Relaxed structures from a DFT study of the aqueous equilibrium [Zr(OH)2(H2O)6]²⁺ + C7H6O3 ⇌ [Zr(C7H4O3)(H2O)6]²⁺ + 2 H2O; ligand, in any protonation state: salicylate

They can include metastable forms and fragments. Learned potentials proposed many of the starting structures.

A dissolved species (7 C, 16 H, 9 O and 1 Zr atoms, charge +2, singlet), relaxed in B3LYP-D4 in a continuum of water:
33
pbc="F F F"
Zr -0.906 -0.229 0.879
O 0.638 0.829 0.166
C 1.41 0.813 -0.926
C 2.635 1.506 -0.888
C 3.469 1.526 -2.001
C 3.097 0.861 -3.181
C 1.883 0.184 -3.227
C 1.024 0.141 -2.113
C -0.266 -0.595 -2.225
O -0.982 -0.75 -1.14
O -0.654 -1.056 -3.305
H 2.91 2.022 0.034
H 4.418 2.065 -1.953
H 3.752 0.876 -4.054
H 1.579 -0.335 -4.137
O -2.347 -0.257 2.746
O 0.596 -1.966 0.742
O -1.085 1.879 1.776
O -2.787 0.712 0.078
O -2.15 -2.16 0.844
O 0.302 -0.46 2.811
H 0.128 0.175 3.527
H 0.654 -2.421 -0.115
H -3.303 -0.198 2.58
H -1.422 1.959 2.684
H -3.31 0.219 -0.576
H -3.092 -2.11 1.08
H 1.269 -0.517 2.726
H -2.103 -2.658 0.01
H -2.231 -0.991 3.372
H 0.547 -2.664 1.417
H -0.265 2.397 1.725
H -3.408 1.204 0.641

A dissolved species (7 C, 16 H, 9 O and 1 Zr atoms, charge +2, singlet), relaxed in B3LYP-D4 in a continuum of water:
33
pbc="F F F"
Zr -1.497 0.864 0.919
O 1.694 -2.787 -0.123
C 2.385 -1.858 -0.813
C 3.579 -2.25 -1.438
C 4.324 -1.323 -2.161
C 3.901 0.013 -2.281
C 2.723 0.409 -1.666
C 1.949 -0.512 -0.926
C 0.718 -0.076 -0.277
O -0.008 -0.885 0.399
O 0.297 1.134 -0.336
H 3.905 -3.288 -1.343
H 5.252 -1.644 -2.641
H 4.495 0.73 -2.851
H 2.374 1.44 -1.743
O -1.561 2.489 2.04
O -1.996 2.378 -0.72
O -3.755 1.203 1.044
O -2.383 -0.359 -0.785
O -2.26 -0.806 2.202
O 0.107 0.635 2.532
H 0.888 -2.361 0.254
H -2.161 3.23 1.864
H -2.934 2.613 -0.823
H -1.656 2.194 -1.612
H -4.376 0.492 0.811
H -4.085 1.606 1.865
H -3.205 -0.107 -1.237
H -2.372 -1.328 -0.723
H -3.098 -1.24 1.97
H -1.639 -1.509 2.46
H 0.433 -0.242 2.792
H -0.041 1.146 3.345

A dissolved species (7 C, 14 H, 8 O and 1 Zr atoms, charge +2, singlet), relaxed in B3LYP-D4 in a continuum of water:
30
pbc="F F F"
Zr 1.473 -0.097 -0.603
O 0.027 0.881 0.468
C -1.281 0.893 0.645
C -1.834 1.762 1.609
C -3.206 1.804 1.818
C -4.08 0.984 1.076
C -3.558 0.125 0.124
C -2.163 0.062 -0.107
C -1.618 -0.837 -1.101
O -0.396 -0.969 -1.347
O -2.481 -1.559 -1.787
H -1.155 2.396 2.182
H -3.611 2.484 2.571
H -5.156 1.026 1.25
H -4.221 -0.516 -0.458
O 1.663 -1.508 1.165
O 2.511 1.385 0.789
O 1.696 1.04 -2.135
O 3.758 -0.468 -0.736
O 1.879 -2.051 -1.661
H 4.228 -0.783 0.055
H 1.181 -2.721 -1.753
H 2.105 1.516 -2.867
H 1.939 1.755 1.483
H 2.248 -2.283 1.156
H -2.009 -2.127 -2.427
H 3.384 1.224 1.184
H 2.73 -2.508 -1.568
H 4.293 0.257 -1.1
H 1.656 -1.166 2.075

A dissolved species (7 C, 14 H, 8 O and 1 Zr atoms, charge +2, singlet), relaxed in B3LYP-D4 in a continuum of water:
30
pbc="F F F"
Zr -0.605 -1.075 0.651
O 0.406 0.639 0.572
C 0.858 1.468 -0.379
C 1.77 2.474 -0.009
C 2.251 3.37 -0.958
C 1.831 3.287 -2.295
C 0.928 2.297 -2.665
C 0.431 1.371 -1.727
C -0.526 0.331 -2.184
O -0.868 -0.603 -1.32
O -0.984 0.318 -3.328
H 2.084 2.531 1.035
H 2.961 4.144 -0.654
H 2.21 3.991 -3.038
H 0.591 2.218 -3.7
O 1.399 -1.818 1.237
O -0.985 -0.1 2.641
O -0.565 -3.029 -0.455
O -2.809 -0.815 0.586
O -1.161 -2.762 2.123
H 1.561 -2.707 1.596
H -0.966 -2.691 3.072
H -0.898 0.867 2.698
H -0.24 -3.855 -0.058
H -3.385 -1.093 1.318
H -1.706 -0.367 3.237
H -0.329 -3.037 -1.398
H 2.077 -1.22 1.595
H -2.031 -3.188 2.047
H -3.299 -0.947 -0.244

A dissolved species with 12 outer waters (7 C, 40 H, 21 O and 1 Zr atoms, charge +2, singlet), relaxed in B3LYP-D4 in a continuum of water:
69
pbc="F F F"
Zr -0.058 0.591 -0.191
O 1.373 1.718 -1.132
C 2.081 1.615 -2.252
C 3.244 2.406 -2.382
C 4.036 2.328 -3.522
C 3.69 1.465 -4.575
C 2.54 0.692 -4.466
C 1.722 0.748 -3.32
C 0.491 -0.074 -3.265
O -0.233 -0.02 -2.194
O 0.138 -0.798 -4.22
H 3.503 3.08 -1.561
H 4.935 2.946 -3.595
H 4.313 1.405 -5.469
H 2.25 0.021 -5.276
O -1.172 0.442 1.809
O 1.373 -1.132 -0.329
O -0.246 2.746 0.653
O -1.972 1.433 -0.856
O -1.435 -1.299 -0.219
O 1.483 0.668 1.521
H 1.304 1.348 2.209
H 1.152 -1.942 -0.896
H -2.117 0.165 1.751
H -0.059 2.803 1.62
H -2.539 0.87 -1.457
H -1.206 -2.018 0.432
H 2.435 0.779 1.235
H -1.5 -1.72 -1.1
H -0.74 -0.177 2.446
H 1.773 -1.455 0.492
H 0.416 3.307 0.217
H -2.574 1.869 -0.18
O 0.598 -5.129 0.283
H 1.444 -5.409 0.669
H 0.119 -5.953 0.099
O 4.023 0.949 0.791
H 4.504 0.108 0.856
H 4.097 1.203 -0.143
O -1.69 -2.343 -2.879
H -2.106 -3.055 -3.388
H -1.108 -1.839 -3.506
O -2.341 3.546 3.129
H -1.414 3.262 3.261
H -2.783 3.352 3.97
O -3.712 -0.428 1.266
H -4.101 -1.114 1.829
H -3.231 -0.904 0.558
O 0.421 2.593 3.303
H 0.207 1.923 4.011
H 1.013 3.242 3.713
O -0.124 0.682 5.127
H -0.044 -0.13 4.58
H -1.048 0.7 5.42
O -0.818 -3.182 1.601
H -0.311 -3.924 1.191
H -1.6 -3.589 2.003
O -3.427 -0.089 -2.511
H -4.268 -0.373 -2.121
H -2.919 -0.917 -2.657
O 0.829 -3.241 -1.76
H 0.724 -3.968 -1.107
H -0.062 -3.093 -2.138
O -3.649 2.398 0.955
H -3.173 2.777 1.732
H -3.906 1.496 1.227
O 0.368 -1.333 3.261
H 1.073 -0.939 2.714
H 0.015 -2.089 2.733

A dissolved species with 12 outer waters (7 C, 40 H, 21 O and 1 Zr atoms, charge +2, singlet), relaxed in B3LYP-D4 in a continuum of water:
69
pbc="F F F"
Zr -0.183 0.41 -0.21
O 1.539 1.354 -0.823
C 2.4 1.176 -1.818
C 3.733 1.61 -1.647
C 4.67 1.447 -2.661
C 4.305 0.857 -3.883
C 2.992 0.442 -4.069
C 2.026 0.585 -3.054
C 0.633 0.141 -3.305
O -0.198 0.098 -2.317
O 0.269 -0.189 -4.456
H 4.005 2.076 -0.697
H 5.698 1.783 -2.503
H 5.043 0.728 -4.678
H 2.689 -0.013 -5.013
O -1.537 0.411 1.617
O 1.07 -1.488 -0.469
O -0.155 2.529 0.758
O -1.94 1.546 -0.99
O -1.581 -1.34 -0.36
O 1.056 0.054 1.649
H 0.909 0.71 2.365
H 0.768 -2.018 -1.234
H -2.407 0.87 1.574
H -0.067 2.494 1.74
H -2.491 1.112 -1.698
H -2.568 -1.199 -0.333
H 2.037 -0.035 1.524
H -1.379 -2.016 -1.057
H -1.61 -0.442 2.114
H 0.997 -2.104 0.316
H 0.64 2.984 0.435
H -2.56 1.908 -0.311
O -4.212 -0.891 -0.438
H -4.739 -1.696 -0.551
H -4.164 -0.481 -1.333
O -3.5 0.303 -2.796
H -3.02 -0.352 -3.367
H -4.037 0.844 -3.393
O -0.875 0.11 4.936
H -0.309 -0.198 5.66
H -0.972 -0.663 4.333
O 3.696 -0.327 1.319
H 4.277 0.364 1.676
H 3.919 -0.382 0.374
O -1.285 -1.858 3.034
H -1.991 -2.508 3.165
H -0.546 -2.341 2.585
O -2.026 -1.515 -4.197
H -1.2 -0.99 -4.403
H -2.349 -1.863 -5.042
O -0.681 -2.97 -2.279
H -1.177 -2.605 -3.051
H -0.878 -3.918 -2.255
O 0.187 2.083 3.453
H -0.196 1.383 4.051
H 0.86 2.548 3.974
O -2.296 3.599 3.239
H -2.064 4.523 3.056
H -1.436 3.145 3.365
O -3.452 2.232 1.181
H -3.116 2.826 1.902
H -4.415 2.195 1.271
O 0.8 -3.059 1.686
H 1.682 -2.988 2.142
H 0.679 -4 1.487
O 3.253 -2.694 2.741
H 3.269 -2.478 3.686
H 3.508 -1.861 2.284

A dissolved species with 12 outer waters (7 C, 38 H, 20 O and 1 Zr atoms, charge +2, singlet), relaxed in B3LYP-D4 in a continuum of water:
66
pbc="F F F"
Zr -0.263 0.435 0.236
O -1.809 1.162 1.418
C -3.082 0.909 1.657
C -3.683 1.444 2.819
C -5.022 1.209 3.097
C -5.82 0.439 2.229
C -5.253 -0.087 1.079
C -3.889 0.131 0.778
C -3.3 -0.418 -0.432
O -2.063 -0.38 -0.666
O -4.098 -0.97 -1.3
H -3.064 2.045 3.488
H -5.462 1.63 4.005
H -6.872 0.26 2.458
H -5.854 -0.684 0.392
O -0.068 -1.289 1.67
O 0.57 1.831 1.808
O -0.087 1.718 -1.231
O 2.013 0.203 0.233
O 0.307 -1.289 -1.162
H 2.456 -0.045 1.086
H -0.322 -2.062 -1.25
H 0.602 2.022 -1.867
H -0.137 2.392 2.167
H -0.82 -1.934 1.681
H -3.563 -1.33 -2.119
H 1.406 2.395 1.729
H 1.165 -1.672 -0.923
H 2.528 0.986 -0.125
H 0.181 -1.036 2.601
O 2.684 3.347 1.563
H 3.076 3.024 0.714
H 3.362 3.196 2.239
O 0.921 -0.218 3.916
H 0.722 0.65 3.519
H 1.838 -0.386 3.605
O 3.868 -1.183 -1.6
H 4.06 -2.121 -1.445
H 3.287 -0.908 -0.864
O -2.715 -1.854 -3.242
H -2.169 -2.473 -2.709
H -2.133 -1.072 -3.419
O 1.916 2.23 -3.02
H 1.956 1.286 -3.329
H 1.876 2.788 -3.81
O 1.919 -0.435 -3.493
H 2.68 -0.749 -2.956
H 1.151 -0.676 -2.941
O -2.13 -3.029 1.362
H -2.119 -3.833 1.906
H -2.995 -2.622 1.532
O 3.444 2.219 -0.771
H 2.985 2.363 -1.633
H 4.323 1.824 -0.989
O 5.725 0.855 -1.452
H 6.363 0.716 -0.736
H 5.206 0.018 -1.503
O -1.364 -3.346 -1.299
H -1.731 -3.33 -0.383
H -0.946 -4.214 -1.405
O -1.316 0.485 -3.622
H -0.545 0.45 -4.209
H -0.969 0.849 -2.781
O 3.314 -0.523 2.511
H 3.71 -1.407 2.446
H 4.051 0.066 2.741

A dissolved species with 12 outer waters (7 C, 38 H, 20 O and 1 Zr atoms, charge +2, singlet), relaxed in B3LYP-D4 in a continuum of water:
66
pbc="F F F"
Zr -0.242 -0.306 0.101
O -1.828 0.352 1.232
C -3.147 0.377 1.236
C -3.817 0.845 2.388
C -5.204 0.903 2.427
C -5.976 0.5 1.321
C -5.337 0.041 0.18
C -3.927 -0.032 0.117
C -3.263 -0.51 -1.089
O -2.02 -0.663 -1.176
O -4.017 -0.782 -2.119
H -3.214 1.16 3.242
H -5.7 1.268 3.331
H -7.066 0.549 1.361
H -5.92 -0.273 -0.687
O -0.222 -1.977 1.647
O 0.574 1.145 1.633
O 0.207 1.038 -1.294
O 1.97 -0.728 0.277
O 0.122 -2.078 -1.184
H 2.418 -0.871 1.145
H -0.037 -1.982 -2.163
H 0.641 0.87 -2.16
H 0.05 1.993 1.715
H 0.47 -2.687 1.607
H -3.463 -1.056 -2.942
H 1.541 1.407 1.64
H 0.951 -2.629 -1.089
H 2.598 -0.287 -0.352
H -0.138 -1.602 2.558
O 1.66 0.409 -3.568
H 1.847 1.071 -4.251
H 2.455 0.385 -2.98
O -0.06 -1.681 -3.821
H 0.332 -2.394 -4.349
H 0.588 -0.933 -3.851
O 3.102 1.935 1.787
H 3.666 1.147 1.815
H 3.296 2.364 0.92
O -0.649 3.515 1.627
H -1.609 3.441 1.518
H -0.298 3.708 0.724
O 2.926 -1.376 2.748
H 2.208 -1.049 3.338
H 3.764 -1.126 3.164
O 3.292 3.066 -0.702
H 2.363 3.397 -0.806
H 3.877 3.8 -0.942
O 0.622 3.62 -0.812
H 0.406 2.671 -1.04
H 0.283 4.155 -1.546
O 3.519 0.488 -1.563
H 4.446 0.218 -1.642
H 3.532 1.446 -1.311
O -2.745 -1.451 -4.246
H -2.911 -0.804 -4.949
H -1.761 -1.474 -4.132
O 0.539 -0.538 3.83
H 0.453 0.249 3.246
H 0.18 -0.288 4.694
O 1.886 -3.691 1.754
H 2.425 -3.006 2.216
H 1.868 -4.467 2.334
O 2.215 -3.712 -0.954
H 2.225 -3.79 0.03
H 3.057 -3.289 -1.183
